Simulation summary

Formula & Symmetry & Method & Remark & Formation energy [eV/atom] \\
\hline
TiNiCu$_{2}$ & No. 11 & r2SCAN meta-GGA & - & -0.14 \\
Sn4S3Se3Te2 & Pm & MACE-MPA-0 (machine-learned potential) & doubtful: it includes the strain energy of another functional's geometry & -0.28 \\
YRuSb2 & P4/nmm & DFT-LDA & doubtful: it includes the strain energy of another functional's geometry & -0.66 \\
ordered InTe$_{0.25}$Se$_{0.5}$S$_{0.25}$ & No. 10 & rev-vdW-DF2 & - & -0.45 \\
Zr$_{4}$PtCu & No. 97 & HSE06 hybrid DFT & doubtful: it includes the strain energy of another functional's geometry & -0.45 \\
ordered Mg$_{0.2}$Cd$_{0.2}$Zn$_{0.6}$Te & No. 8 & WC & doubtful: it includes the strain energy of another functional's geometry & -0.38 \\
ordered PdSe$_{1.75}$S$_{0.25}$ & No. 156 & vdW-DF-C09 & doubtful: it includes the strain energy of another functional's geometry & -0.30 \\
NiB$_{4}$ & No. 166 & HSE06 hybrid DFT & doubtful: it includes the strain energy of another functional's geometry & -0.03 \\